hexagonal La2O3 (P-3m1), Si on La's site next to interstitial H, charge +2, C1 but nearly Cs symmetry, local vibrational mode: the 6th highest of 7 by r²SCAN (remark: its lab check passed, but had no case like this; may depend on the cell's size and k-points) => ²⁸Si→³⁰Si isotope shift of the harmonic frequency for the defect's Si atom -7.0 cm-1
4H-SiC, scandium atom occupying a silicon lattice site next to a gallium atom occupying a silicon lattice site (Sc(Si)–Ga(Si)), 4H polytype, charge -1, spin 1/2, on the hexagonal site of Si and the quasi-cubic site of Si, about Cs symmetry, nucleus: Si with 4 C at 1.83 to 1.88 Å, 1.83 Å from the atom with the most spin, mean of 2 alike by r2SCAN on HSE06 geometries => Voronoi atomic spin population ρ 0.000 electrons
B4 ZnO, sodium atom occupying a zinc lattice site next to a silver atom occupying a zinc lattice site (Na(Zn)–Ag(Zn)), charge -1, spin 1/2, about Cs symmetry, nucleus: Ag with 4 O at 2.02 to 2.26 Å, part of the defect and with the most spin by HSE (remark: sensitive to the k-mesh) => Voronoi atomic spin population ρ 0.431 electrons, s-orbital spin population in the atom's PAW sphere 0.002 electrons, net p-electron spin within the atom's projector augmented-wave sphere 0.004 electrons, atomic d spin population ρ_d (PAW sphere) 0.399 electrons
alpha-Al2O3 (R-3c), As on O's site, net spin 1 μB at charge 0 and 0 μB at charge -1 by DD-r2SCAN => trap level E_t − E_v (0/1−) 5.73 eV, trap depth E_c − E_t (0/1−) 4.42 eV
CH3Cl adsorbed on Mo/Si-terminated tetragonal MoSi2(110) by r2SCAN+rVV10//rev-vdW-DF2 (remark: the same calculation in rev-vdW-DF2 missed its lab check) => adsorption energy ΔE_ads (exothermic negative) -0.79 eV, energy of formation from CH₄(g), HCl(g) and H₂(g) 0.16 eV
β-Si₃N₄(0001) with 6.0 NH₂/nm² and 6.0 NH/nm², band of the antisymmetric N-H stretch of weakly hydrogen-bonded NH2 bonded to Si (5 modes per cell) at the reacting site before the step Ru(dmbd)(CO)3 → Ru(dmbd)(CO)2* + CO (dmbd = 2,3-dimethylbutadiene), 1.5 nm² per periodic cell by rev-vdW-DF2 (remark: such values missed their lab check in r2SCAN+rVV10) => intensity-weighted mean harmonic frequency 3491 cm-1
Cl-substituted TiO₂-terminated tetragonal SrTiO₃(001), initially bare, with 2.5 O per nm² each swapped for 2 Cl, reaction O(surface) + Cl2(g) → 2 Cl(surface) + 1/2 O2(g), 1.21 nm² slab cell by r2SCAN+rVV10 (remark: not checked against measurements) => mean energy change of the reaction on going from zero to this coverage -1.34 eV
reaction HF + [Si(O)(OSiH₃)₃]⁻ → SiH₃(OH) + [Si(O)F(OSiH₃)₂]⁻ in aqueous solution, 1 M undissociated species in pure water, implicit solvent only by ωB97M-V/SMD//B3LYP-D4 (remark: checked against only a few measurements; the continuum hydrates HF too weakly; continuum solvation is poor at so high a charge) => Gibbs free energy of reaction at 25 °C -36.9 kJ mol⁻¹, electronic reaction energy -31.2 kJ mol⁻¹
gaseous Co(CO)(NO), name: carbonyl(nitrosyl)cobalt by binary-encounter-Bethe (BEB) theory on G0W0 levels//ωB97X-D3(BJ) (remark: not checked against measurements; spin-contaminated) => total electron-impact ionization cross section at 8 eV 0.00972 Å², total electron-impact ionization cross section at 10 eV 0.331 Å², total electron-impact ionization cross section at 12 eV 0.868 Å², total electron-impact ionization cross section at 15 eV 1.64 Å², total electron-impact ionization cross section at 20 eV 3.34 Å², total electron-impact ionization cross section at 30 eV 6.27 Å²
(2×1)-reconstructed Si₀.₅Ge₀.₅(100) surface with each dimer atom terminated by one chlorine atom, etch step (*Ge)2GeCl2 + HCl(g) → (*Ge)GeCl3 + *GeH (HCl breaking the Ge-Ge back bond; once the site has reacted with 1 HCl), target Ge starting with two Ge–Cl bonds (2.17, 2.18 Å) and two Ge–Ge bonds (2.45, 2.46 Å), 2.46 Å bond severed, in-plane cell area 1.22 nm² by rev-vdW-DF2//r2SCAN+rVV10 (remark: r2SCAN+rVV10 missed its lab check on barriers; includes the strain of a crowded layer; one random arrangement of the alloy) => E(TS) − E(adsorbed reactants) 1.40 eV, transition-state energy minus the sum of the isolated reactant energies 1.22 eV, reverse activation energy 1.41 eV, largest energy rise from any state to a later one on the reaction profile (overall barrier) 1.40 eV
Pd_Ti defect 3.1 Å beneath the Si/Ti-terminated (210) surface of TiSi, lattice constants b < c < a by RPBE on rescaled rev-vdW-DF2 geometries (remark: the same calculation in rev-vdW-DF2 missed its lab check on pure metals) => E_f(Pd_Ti) with respect to solid Pd and Ti 1.51 eV, impurity segregation energy, E(this site) − E(same site type 5.1 Å deep) -0.14 eV
dissociation of Al(CH₃)₂Cl* into Al(CH₃)Cl* and CH₃* on the Al/Ir-terminated IrAl(110) surface precovered with 15.6 Ir atoms per nm², slab cell with a surface area of 1.02 nm² by r2SCAN+rVV10//rev-vdW-DF2 (remark: the same calculation in rev-vdW-DF2 missed its lab check on clean surfaces' barriers; the clean surface's value is doubtful; further bonds break past the saddle) => transition-state energy relative to that on the clean surface, both referenced to the gas phase -0.49 eV